First-principles data

When an O atom (neighbours Ga at 1.84 Å (which has 4 O), In at 2.03 Å (4 O), In at 2.23 Å (4 O); 3.54 Å from the defect) at an O vacancy (charge 0; the missing O was bonded to 1 In and 2 Ga; nearest metals In at 1.6 Å, Ga at 1.7 Å, Ga at 2.4 Å, Ga at 3.2 Å and Ga at 3.7 Å) in amorphous In-Ga oxide (In:Ga = 1:2) (1 eV broadening, energy scale calibrated to ZnO's measured peak) is calculated with r2SCAN with a full core hole (remark: not checked against measurements; a learned potential made the glass), the O K-edge XAS peak cross-section (1st of 4 peaks) is 0.88 Mb, the maximum cross-section σ<sub>max</sub> of O K-edge absorption peak 2 of 4 is 0.74 Mb, the O K-edge absorption cross section at the 3rd of 4 peaks is 0.76 Mb and the σ<sub>abs</sub> at the 4th of 4 O K-edge maxima is 0.56 Mb.